Calculated properties

Formula	Space group	System	Functional	Ionization potential [eV]	expt.
Sr5PtBi3	P63/mcm	(11-22) surface	r2SCAN+rVV10	3.40	-
Sr9Ge2S8	P2	(20-1) surface	DFT-r2SCAN	3.03	-
rhombohedral La$_2$NiGeO$_6$	R$\bar{3}$	(10$\bar{1}$4) facet	DFT-r2SCAN	5.71	-
downeyite (selenium dioxide)	-	(201) facet	r2SCAN+rVV10	7.81	-
tetragonal silver gallium telluride	I$\bar{4}$2d	(110) facet	r2SCAN+rVV10	5.39	-
orthorhombic Tl$_3$NbS$_4$	Pnma	(010) facet	r2SCAN+rVV10	5.62	-
triclinic sodium molybdate	P$\bar{1}$	(1$\bar{1}$0) facet	DFT-r2SCAN	7.09	-
alpha-quartz silica	P3$_2$21	(01$\bar{1}$1) facet	DFT-PBEsol	8.00	SiO2 (amorphous): ionisation energy 9.4 eV
orthorhombic BaCaH$_4$	Pnma	(112) facet	DFT-r2SCAN	4.42	-
P2Te3	P21/c	(010) surface	r2SCAN+rVV10	4.90	-
cubic NbCu$_3$Po$_4$	P$\bar{4}$3m	(100) facet	r2SCAN+rVV10	4.26	-
monoclinic BaCu$_7$HgIn$_7$O$_{16}$	C2/m	(120) facet	DFT-r2SCAN	4.53	-
monoclinic Ca$_{15}$Mg$_6$Sb$_4$As$_2$S$_{12}$	C2/m	(102) facet	r2SCAN+rVV10	3.68	-
rhombohedral Tl$_8$TiO$_6$	R$\bar{3}$	(10$\bar{1}$1) facet	r2SCAN+rVV10	4.76	-
monoclinic Li$_5$TaO$_5$	C2/m	(010) facet	DFT-r2SCAN	5.72	-
Ca3TeSeS(010) surface	Imm2	-	DFT-r2SCAN	4.50	-
anti-K2NiF4-type Sr$_4$P$_2$O	-	(001) facet	DFT-r2SCAN	3.10	-